{"compound": "GeO6Po2", "space_group": "P21/c", "method": "DFT (r2SCAN)", "mass density [g/cc]": 7.48, "energy relative to the most stable decomposition products [meV per atom]": 54, "cohesive energy Ec [eV/atom]": 4.05}
{"compound": "CaBi2Se4", "space_group": "R-3m", "method": "r²SCAN+rVV10", "shear modulus μ [GPa]": 22, "Young's modulus [GPa]": 56}
{"compound": "LaNiSb", "space_group": "P63/mmc", "method": "DFT (r2SCAN)", "mass density [g/cc]": 7.42, "energy relative to the most stable decomposition products [meV per atom]": 55, "cohesive energy Ec [eV/atom]": 4.68, "density of states at the Fermi level [per eV per atom]": 0.34}
{"compound": "cordylite-(Ce) BaC4Ce2FNaO12", "method": "r²SCAN+U", "bulk modulus B [GPa]": 84}
{"compound": "Cu7Ga3Li2", "space_group": "I4/mmm", "method": "DFT (r2SCAN)", "bulk modulus B [GPa]": 114}
{"compound": "Al3BaErN4O3Si", "space_group": "P63mc", "system": "(11-20) surface plane", "method": "DFT (r2SCAN)", "E_surf [J/m²]": 1.9}
{"compound": "AlPd2", "space_group": "Pnma", "system": "(013) surface plane", "method": "DFT (r2SCAN)", "E_surf [J/m²]": 1.6}
{"compound": "Ga4Pr9", "space_group": "I4/m", "method": "DFT (r2SCAN)", "average volume per atom [Å3/atom]": 30}